{"compound": "Au2Al", "space_group": "Fm-3m", "system": "(110)-oriented surface, 12.7 Å film", "method": "PBEsol", "surface energy [J/m²]": 1.03}
{"compound": "KAuTe2", "space_group": "P4/mbm", "system": "(100)-oriented surface, 8.0 Å film", "method": "WC", "remark": "doubtful: it includes the strain energy of another functional's geometry", "surface energy [J/m²]": 0.14}
{"compound": "4Hb-TaSe2", "space_group": "P63/mmc", "system": "Ni incorporated on the Ta sublattice (site 2 of 2), 1 in 12", "method": "r²SCAN", "largest spin moment on one atom [μB]": 1.070}
{"compound": "In3BN4", "space_group": "P-43m", "system": "neutral H at an interstitial site, 64-atom cell, from the pure elements", "method": "PBEsol", "defect formation energy [eV]": -0.54}